underdense amorphous InGaZnO4 of density 4.75 g/cm³, In atom (bonded to 6 O; to 5 O without the defect; 2.81 Å from the defect) at interstitial H (charge +1; as a hydroxyl; nearest metals Zn at 2.4 Å, Ga at 2.5 Å, Ga at 2.6 Å, In at 2.8 Å and In at 3.0 Å)
functional: LAK on r²SCAN geometries
remark: such values missed their lab check, which had only other elements; a learned potential made the glass; includes a lasting rearrangement of the glass
¹¹⁵In nuclear quadrupole coupling constant (C_Q): 235 MHz